Simulation summary

- niobium metal(0 0 1) slab in Im3̄m, film thickness 8.2 Å: DFT (PBEsol) (remark: doubtful) D(E) averaged from about 0.2 eV below to about 0.2 eV above EF 0.898 states/eV per atom
- PtPb4 in Ccce, (001) surface, 10.0 Å film: DFT (PBEsol) D(E) averaged from about 0.2 eV below to about 0.2 eV above EF 0.604 states/eV per atom
- tungsten(1 1 1) slab in Im3̄m, film thickness 6.4 Å: r2SCAN meta-GGA D(E) averaged from about 0.2 eV below to about 0.2 eV above EF 0.833 states/eV per atom
- MnZnS₂, thin (110)-oriented layer, slab thickness ca. 7 Å, Miller indices {100} in the underlying cubic lattice, Sn substitution at the outermost Mn positions: DFT (PBE) D(E) averaged from about 0.2 eV below to about 0.2 eV above EF 0.146 states/eV per atom, maximum site-projected spin moment 4.362 μB
- FeB-type titanium monosilicide(0 1 0) slab in Pnma, film thickness 5.4 Å: DFT (PBE) D(E) averaged from about 0.2 eV below to about 0.2 eV above EF 0.581 states/eV per atom
- cubic vanadium monocarbide(0 0 1) slab, film thickness 12.3 Å: DFT-LDA D(E) averaged from about 0.2 eV below to about 0.2 eV above EF 0.542 states/eV per atom
- PtCu₂(112̄0) slab in P3̄m1, film thickness 6.7 Å: DFT (PBE) D(E) averaged from about 0.2 eV below to about 0.2 eV above EF 0.633 states/eV per atom
- LaY(112̄0) slab in R3m, film thickness 7.4 Å: DFT (PBE) D(E) averaged from about 0.2 eV below to about 0.2 eV above EF 1.674 states/eV per atom